First-principles data

Crystal	Symmetry	Method	Result
La6Co2Rh	P-31m	r2SCAN+rVV10	Rh 4d electron count per atom (filled states) 8.3; Rh 4d-band center vs. EF (occupied states) -2.92 eV
CuFeIBr3	P1	r2SCAN+U+rVV10	distance to the convex hull 91 meV per atom; volumetric mass density 4.52 g/cc; formation enthalpy with spin-orbit coupling -0.471 eV atom⁻¹